First-principles data

[TASK] monoclinic O5SrV2 (space group P21/m): maximum local spin moment = 1.097 μB
[hybrid DFT (HSE06)] rhombohedral B2O6PbRa (space group R-3), point defect Si_B, 1 in 8: calculated widest band gap in the vicinity of the Fermi level = 2.247 eV, calculated occupied-unoccupied gap = 1.067 eV, net spin magnetisation per cell = 1 μB, maximum local spin moment = 0.187 μB